{"formula": "Ir3Au", "sg": "Cmmm, No. 65", "xc": "r2SCAN", "DOS within ~0.2 eV of EF [states/eV per atom]": 1.376, "Fermi velocity averaged over the Fermi surface [10⁵ m/s]": 3.610, "Drude plasma energy ħω_p averaged over directions [eV]": 7.027, "direction-averaged ρλ [10⁻¹⁶ Ω m²]": 5.012}
{"formula": "Ca2AgZn2", "sg": "Immm", "xc": "r2SCAN", "DOS within ~0.2 eV of EF [states/eV per atom]": 0.522, "Drude plasma energy ħω_p averaged over directions [eV]": 5.053, "direction-averaged ρλ [10⁻¹⁶ Ω m²]": 13.74}